DFT results

formula	case	functional	remark	segregation energy E_seg (zero: solute substituting in bulk CuAl2, negative: bound) [eV]
Mg substituting for Al at the (112)[1-10] symmetric tilt grain boundary in θ-CuAl2	substituting for Al 2.8 Å from the boundary plane, one solute atom per 0.83 nm²	r²SCAN	not checked against measurements	-0.21